Calculated properties

low-density amorphous InGaZnO4 (5.53 g/cm³), O atom (bonded to 1 In, 2 Ga and 1 Zn; 3.69 Å from the defect) at an O vacancy holding one H (charge +1; as H on metal; the missing O was bonded to 1 In and 2 Ga; nearest metals Ga at 1.7 Å, In at 2.2 Å, Ga at 2.5 Å, Zn at 3.0 Å and Ga at 3.5 Å) by HSE06 on r²SCAN geometries (remark: such values missed their lab check; a learned potential made the glass) -> electric quadrupole coupling constant C_Q of the O-17 nucleus 2.48 MHz